DFT results

| crystal | space group | measured | method | result |
|---|---|---|---|---|
| rhombohedral Mg$_2$IrCu$_3$ | R$\bar{3}$m, no. 166 | - | DFT (r2SCAN) | a-axis lattice constant 4.820 Å; lattice constant c 12.94 Å |
| trigonal GeTe | P3m1, no. 156 | GeTe (R3m): density = 6.2 g/cm³ (approximate) | r2SCAN+rVV10 | a-axis lattice constant 3.942 Å; lattice constant c 4.590 Å; D$_{calc}$ 5.382 g/cc; mean nearest-neighbor separation 2.748 Å; average layer-to-layer distance 4.590 Å |